Calculated properties

An O atom (bonded to 3 In and 1 Zn; 3.02 Å from the defect) at an O vacancy holding one H (charge +1; as H on metal; the missing O was bonded to 2 In and 2 Ga; nearest metals Ga at 1.9 Å, In at 2.3 Å, Ga at 2.5 Å, In at 2.8 Å and Ga at 3.6 Å) in amorphous In-Ga-Zn oxide (In:Ga:Zn = 2:3:1) was studied in r²SCAN (remark: not checked against measurements; a learned potential made the glass; without the cell's charged background, about 0.2 eV higher per unit of positive charge; with the core hole its sign may differ), where its O 1s BE shift (initial state only) vs. mean O BE of the defect-free film equals -0.03 eV and its O 1s binding energy shift in the initial-state approximation, relative to the same atom without the defect equals 0.32 eV.

An O atom (bonded to 1 In and 2 Ga; 2.77 Å from the defect) at interstitial H (charge -1; as a hydroxyl; nearest metals Ga at 2.5 Å, In at 2.6 Å, In at 2.7 Å, Ga at 2.8 Å and In at 3.5 Å) in amorphous In-Ga oxide (In:Ga = 2:1) was studied in r²SCAN (remark: not checked against measurements; a learned potential made the glass; it may ionize in a larger cell; metals trap two of the electrons, and in HSE06 such forms are almost never as stable as charge +1; without the cell's charged background, about 0.2 eV higher per unit of positive charge; with the core hole its sign may differ), where its O 1s BE shift (initial state only) vs. mean O BE of the defect-free film equals 0.03 eV and its O 1s binding energy shift in the initial-state approximation, relative to the same atom without the defect equals 0.07 eV.

An O atom (bonded to 3 Ga; 3.66 Å from the defect) at an O vacancy holding one H (charge -1; as H on metal; the missing O was bonded to 3 Ga; nearest metals Ga at 1.9 Å, Ga at 1.9 Å, Ga at 2.0 Å, Ga at 2.6 Å and Ga at 3.2 Å) in amorphous Ga2O3 was studied in r²SCAN (remark: not checked against measurements; a learned potential made the glass; metals trap two of the electrons; without the cell's charged background, about 0.2 eV higher per unit of positive charge; with the core hole its sign may differ), where its O 1s BE shift (initial state only) vs. mean O BE of the defect-free film equals -0.19 eV and its O 1s binding energy shift in the initial-state approximation, relative to the same atom without the defect equals -0.50 eV.

An O atom (bonded to 1 In and 2 Ga; 2.93 Å from the defect) at an O vacancy holding one H (charge +1; as H on metal; the missing O was bonded to 1 In, 1 Ga and 1 Zn; nearest metals Ga at 1.7 Å, In at 2.0 Å, Zn at 3.2 Å, Ga at 3.2 Å and In at 3.7 Å) in amorphous In-Ga-Zn oxide (In:Ga:Zn = 3:2:1) was studied in r²SCAN (remark: not checked against measurements; a learned potential made the glass; includes a lasting rearrangement of the glass; without the cell's charged background, about 0.2 eV higher per unit of positive charge; with the core hole its sign may differ), where its O 1s BE shift (initial state only) vs. mean O BE of the defect-free film equals -0.13 eV and its O 1s binding energy shift in the initial-state approximation, relative to the same atom without the defect equals 0.22 eV.

An O atom (bonded to 1 In and 2 Ga; 3.64 Å from the defect) at interstitial H (charge -1; as a hydroxyl; nearest metals Ga at 2.4 Å, Ga at 2.5 Å, Ga at 2.5 Å, In at 2.9 Å and Ga at 3.2 Å) in amorphous indium-gallium oxide (1:2 In:Ga) was studied in r²SCAN (remark: not checked against measurements; a learned potential made the glass; metals trap two of the electrons, and in HSE06 such forms are almost never as stable as charge +1; without the cell's charged background, about 0.2 eV higher per unit of positive charge; with the core hole its sign may differ), where its O 1s BE shift (initial state only) vs. mean O BE of the defect-free film equals 0.28 eV and its O 1s binding energy shift in the initial-state approximation, relative to the same atom without the defect equals -0.32 eV.

An O atom (bonded to 2 In and 1 Zn; 3.09 Å from the defect) at an O vacancy holding one H (charge -1; as H on metal; the missing O was bonded to 1 In, 1 Ga and 1 Zn; nearest metals Zn at 1.5 Å, In at 2.1 Å, Ga at 2.5 Å, Zn at 3.3 Å and Zn at 3.4 Å) in amorphous InGaZnO_x (In/Ga/Zn molar ratio 5/1/3) was studied in r²SCAN (remark: not checked against measurements; a learned potential made the glass; it may ionize in a larger cell; metals trap two of the electrons, and in HSE06 such forms are almost never as stable as charge +1; without the cell's charged background, about 0.2 eV higher per unit of positive charge; with the core hole its sign may differ), where its O 1s BE shift (initial state only) vs. mean O BE of the defect-free film equals -0.18 eV and its O 1s binding energy shift in the initial-state approximation, relative to the same atom without the defect equals -0.10 eV.

An O atom (bonded to 4 Zn; 3.08 Å from the defect) at interstitial H (charge -1; as H on metal; nearest metals Zn at 1.6 Å, Zn at 1.7 Å, Zn at 2.4 Å, Zn at 2.4 Å and Zn at 3.0 Å) in amorphous gallium-zinc oxide (1:5 Ga:Zn) was studied in r²SCAN (remark: not checked against measurements; a learned potential made the glass; usually not the lowest form at this charge; without the cell's charged background, about 0.2 eV higher per unit of positive charge; with the core hole its sign may differ), where its O 1s BE shift (initial state only) vs. mean O BE of the defect-free film equals 0.15 eV and its O 1s binding energy shift in the initial-state approximation, relative to the same atom without the defect equals 0.18 eV.

Within r²SCAN, an O atom (bonded to 1 In and 2 Ga; 2.85 Å from the defect) at interstitial H (charge -1; as H on metal; nearest metals Ga at 1.6 Å, Ga at 2.9 Å, In at 3.4 Å, In at 3.4 Å and Ga at 3.5 Å) in amorphous indium-gallium oxide (1:5 In:Ga) (remark: not checked against measurements; a learned potential made the glass; usually not the lowest form at this charge; without the cell's charged background, about 0.2 eV higher per unit of positive charge; with the core hole its sign may differ) is found to have an O 1s BE shift (initial state only) vs. mean O BE of the defect-free film of 0.18 eV and an O 1s binding energy shift in the initial-state approximation, relative to the same atom without the defect of 0.02 eV.

An O atom (bonded to 4 In; 2.76 Å from the defect) at an O vacancy (charge +2; the missing O was bonded to 2 In and 2 Ga; nearest metals Ga at 2.0 Å, Ga at 2.1 Å, In at 2.6 Å, In at 2.7 Å and In at 3.6 Å) in amorphous indium-gallium oxide (3:1 In:Ga) was studied in r²SCAN (remark: not checked against measurements; a learned potential made the glass; without the cell's charged background, about 0.2 eV higher per unit of positive charge; with the core hole its sign may differ), where its O 1s BE shift (initial state only) vs. mean O BE of the defect-free film equals 0.09 eV and its O 1s binding energy shift in the initial-state approximation, relative to the same atom without the defect equals 0.02 eV.

Within r²SCAN, an O atom (bonded to 1 Ga and 3 Zn; 2.73 Å from the defect) at an O vacancy holding one H (charge +1; as H on metal; the missing O was bonded to 1 Ga and 3 Zn; nearest metals Ga at 1.9 Å, Zn at 2.0 Å, Zn at 2.5 Å, Zn at 2.6 Å and Zn at 3.5 Å) in amorphous Ga-Zn oxide (Ga:Zn = 1:2) (remark: not checked against measurements; a learned potential made the glass; without the cell's charged background, about 0.2 eV higher per unit of positive charge; with the core hole its sign may differ) is found to have an O 1s BE shift (initial state only) vs. mean O BE of the defect-free film of 0.12 eV and an O 1s binding energy shift in the initial-state approximation, relative to the same atom without the defect of -0.07 eV.

An O atom (bonded to 2 Ga and 1 Zn; 2.56 Å from the defect) at an O vacancy holding two H (charge 0; as two H on metals; the missing O was bonded to 3 In and 1 Ga; nearest metals Ga at 1.9 Å, In at 2.3 Å, In at 2.4 Å, In at 2.8 Å and Zn at 3.3 Å) in low-density a-InGaZnO4 (ρ = 5.53 g/cm³) was studied in r²SCAN (remark: not checked against measurements; a learned potential made the glass; includes a lasting rearrangement of the glass; with the core hole its sign may differ), where its O 1s BE shift (initial state only) vs. mean O BE of the defect-free film equals -0.01 eV and its O 1s binding energy shift in the initial-state approximation, relative to the same atom without the defect equals -0.27 eV.

An O atom (bonded to 1 In, 1 Ga and 2 Zn; 3.65 Å from the defect) at interstitial H (charge +1; as a hydroxyl; nearest metals Zn at 2.4 Å, Zn at 2.4 Å, In at 2.5 Å, In at 2.6 Å and In at 2.7 Å) in amorphous InGaZnO_x (In/Ga/Zn molar ratio 2/1/3) was studied in r²SCAN (remark: not checked against measurements; a learned potential made the glass; without the cell's charged background, about 0.2 eV higher per unit of positive charge; with the core hole its sign may differ), where its O 1s BE shift (initial state only) vs. mean O BE of the defect-free film equals -0.02 eV and its O 1s binding energy shift in the initial-state approximation, relative to the same atom without the defect equals 0.06 eV.